According to GGA-PBEsol, Ba3V2O8 (R-3m) has a CBM effective mass of 1.95 m0.
According to WC, hexagonal LaSH (P-6m2) has a CBM effective mass of 0.37 m0.
According to r2SCAN+D3(BJ), HfZr3S3Se5 (Cm) (remark: doubtful) has a CBM effective mass of 0.58 m0.
At the GGA-PBEsol level, BaAlBO3F2 (P63/m) (at 8 GPa) shows a CBM effective mass of 0.46 m0.